{"formula": "intermediate of the gas-phase oxidative addition NbHCp2 + SiH4 → NbH2(SiH3)Cp2", "case": "2S + 1 = 3, old and new bonds coexisting", "xc": "PBE0-D3(BJ)//ωB97X-D3(BJ)", "remark": "not checked against measurements", "H − H(separated reactants) at 298 K [kJ mol⁻¹]": 55.1}